First-principles data

reaction Cu(iPr-amd)* → Cu(CH3CH(CH2)NC(CH3)NCH(CH3)CH3)* + H* on Al-terminated θ-CuAl2(001) precovered with 5.5 C2H5 per nm², 1.83 nm² cell, iPr-amd: N,N'-diisopropylacetamidinate; harmonic transition-state theory on r2SCAN+rVV10//rev-vdW-DF2 (remark: the same calculation in rev-vdW-DF2 missed its lab check on clean surfaces' barriers; the surface itself rearranges; the layer rearranges into a higher form than its reference, and a lower one may exist; an adsorbed state may be short-lived; may be too fast, as any rise to the separated fragments isn't counted); log10(k_1/s⁻¹), forward step, T = 200 °C -6.1; log10(k_1/s⁻¹), forward step, T = 300 °C -2.9; log10(k_1/s⁻¹), forward step, T = 400 °C -0.6
elementary step Al(CH3)2ClI* → Al(CH3)2Cl* + I* on D0₂₃-type ZrAl3(110) with Al termination; harmonic transition-state theory on rev-vdW-DF2 (remark: this method missed its lab check on barriers; the saddle is mainly another motion than the bond's breaking); log10(k_1/s⁻¹), forward step, T = 200 °C 9.0; log10(k_1/s⁻¹), forward step, T = 300 °C 9.7; log10(k_1/s⁻¹), forward step, T = 400 °C 10.2; log10 of the reverse reaction rate per site in s⁻¹ at unit coverages and 300 °C 5.1